First-principles data

SnGeO₄ (Pmn2₁), +1% biaxial strain in the (010) plane by DFT (PBE) → hole effective mass (harmonic mean over directions) 1.626 mₑ, E(ε) − E(0) 1.897 meV per atom, average of the two in-plane principal stresses (tension taken as positive) 2.833 GPa
BaSrHfSnO₆ (Pmmm), -1.6% uniaxial strain along [010] by r²SCAN+SOC (remark: doubtful) → hole effective mass (harmonic mean over directions) 1.199 mₑ
Li₄ZrS₃O (Cmc2₁), +0.8% uniaxial strain along [100] by DFT (PBE) → hole effective mass (harmonic mean over directions) 1.206 mₑ, E(ε) − E(0) 0.140 meV per atom, uniaxial stress (tension positive) 0.401 GPa
Ga₄As₃P (Cm) by r²SCAN+D3(BJ) → hole effective mass (harmonic mean over directions) 0.185 mₑ
AlGa3P4 (P-43m), on the lattice of AlIn3P4 by DFT (PBEsol) → hole effective mass (harmonic mean over directions) 0.139 mₑ
sodium hexafluorogallate (Na₃GaF₆) (Fm-3m), on the lattice of Na3InF6 by r2SCAN meta-GGA (remark: doubtful) → hole effective mass (harmonic mean over directions) 4.064 mₑ
KLiBi2O6 (R32) by DFT (PBEsol) (remark: doubtful: the gap is so narrow that the bands may be inverted) → hole effective mass (harmonic mean over directions) 2.907 mₑ
PbSnHf₂O₆ (P4/mmm) by DFT (PBE) (remark: doubtful) → hole effective mass (harmonic mean over directions) 0.433 mₑ